Calculated properties

## reduced-density amorphous InGaZnO<sub>4</sub> (ρ = 5.53 g cm⁻³), O atom (neighbours Ga at 1.86 Å (which has 4 O), In at 2.10 Å (4 O), In at 2.14 Å (5 O)), quenched structure 6, no defects, broadening of 1 eV, energy axis shifted so the ZnO peak matches experiment
r²SCAN with half a core hole results
remark: such values missed their lab check; a learned potential made the glass
O K-edge onset energy (σ = 0.25 Mb): 531.64 eV
centroid energy of the O K-edge absorption spectrum between 528 and 548 eV: 538.45 eV
O K-edge absorption peak energy (single peak): 535.0 eV

## amorphous gallium zinc oxide with an atomic Ga:Zn ratio of 1:5, O atom (of a hydroxyl; neighbours Zn at 2.01 Å (which has 4 O), Zn at 2.09 Å (4 O), Zn at 2.18 Å (4 O); H at 0.969 Å; 0.97 Å from the defect) at interstitial H (charge +1; as a hydroxyl; nearest metals Zn at 2.6 Å, Zn at 2.7 Å, Zn at 2.8 Å, Zn at 3.0 Å and Zn at 3.0 Å), 1 eV smearing, energy calibration from the experimental ZnO peak position
r²SCAN with a full core hole results
remark: such values missed their lab check; a learned potential made the glass; includes a lasting rearrangement of the glass
O K-edge onset energy (σ = 0.25 Mb): 533.52 eV
centroid energy of the O K-edge absorption spectrum between 528 and 548 eV: 539.21 eV
position of the 1st of 2 absorption peaks at the O K edge: 536.0 eV
photon energy of O K-edge absorption peak 2 of 2: 544.7 eV

## amorphous multicomponent oxide with In, Ga and Zn cations in a mole ratio of 3:2:1, O atom (neighbours Ga at 1.82 Å (which has 4 O), In at 2.13 Å (6 O), In at 2.19 Å (6 O); 3.36 Å from the defect) at an O vacancy (charge +2; the missing O was bonded to 1 In and 2 Ga; nearest metals In at 2.3 Å, Ga at 2.3 Å, Ga at 2.4 Å, In at 2.9 Å and In at 3.4 Å), 1 eV smearing, energy calibration from the experimental ZnO peak position
r²SCAN with a full core hole results
remark: such values missed their lab check; a learned potential made the glass; includes a lasting rearrangement of the glass
O K-edge onset energy (σ = 0.25 Mb): 531.89 eV
centroid energy of the O K-edge absorption spectrum between 528 and 548 eV: 538.14 eV
position of the 1st of 5 absorption peaks at the O K edge: 533.8 eV
photon energy of O K-edge absorption peak 2 of 5: 536.5 eV
O K-edge absorption peak energy (3rd of 5 peaks): 538.4 eV
location of the 4th of 5 maxima in the O K-edge absorption cross-section: 541.6 eV

## amorphous In-Ga oxide (In:Ga = 1:2), O atom (neighbours Ga at 1.87 Å (which has 4 O), In at 2.11 Å (5 O), In at 2.19 Å (6 O); 2.53 Å from the defect) at an O vacancy (charge +2; the missing O was bonded to 3 Ga; nearest metals Ga at 1.9 Å, Ga at 2.2 Å, Ga at 2.6 Å, In at 2.8 Å and Ga at 3.1 Å), 1 eV broadening, energy scale calibrated to ZnO's measured peak
LAK with a full core hole on r²SCAN geometries results
remark: such values missed their lab check; a learned potential made the glass; includes a lasting rearrangement of the glass
O K-edge onset energy (σ = 0.25 Mb): 531.92 eV
centroid energy of the O K-edge absorption spectrum between 528 and 548 eV: 538.03 eV
position of the 1st of 4 absorption peaks at the O K edge: 533.0 eV
photon energy of O K-edge absorption peak 2 of 4: 534.5 eV
O K-edge absorption peak energy (3rd of 4 peaks): 536.1 eV
location of the 4th of 4 maxima in the O K-edge absorption cross-section: 544.7 eV